Computed values

According to HSE06 on r2SCAN geometries, an amorphous multicomponent oxide with In, Ga and Zn cations in a mole ratio of 2:3:1 (non-defective) (remark: such values missed their lab check, which had only other elements; a learned potential made the glass) has a mean ¹¹⁵In NQCC magnitude (C_Q, average of 8 quenched configurations) of 214 MHz, a ¹¹⁵In ⟨abs(C_Q)⟩ (min over 8 quenched cells) of 201 MHz, a mean absolute C_Q(¹¹⁵In), max. of 8 quenched samples of 232 MHz and a 1σ scatter of the mean quadrupole coupling constant magnitude C_Q of ¹¹⁵In over 8 quenched samples of 12 MHz.